| Compound | Space group | Theory | Result |
|---|---|---|---|
| monoclinic Cd2Sr5Se7 | No. 12 | HSE06 | calculated E_gap 2.66 eV |
| monoclinic SnGaNaO4 | No. 11 | r²SCAN | net spin moment 0.00 Bohr magnetons per atom |
| ThIrGa | P-62m | r²SCAN, from the optical spectrum | Drude plasma frequency 3.24 eV |
| monoclinic MgLi2GeO4 | No. 12 | PBEsol, of the electrons alone, at long wavelengths | optical refractive index 1.902; optical anisotropy Δn 0.062 |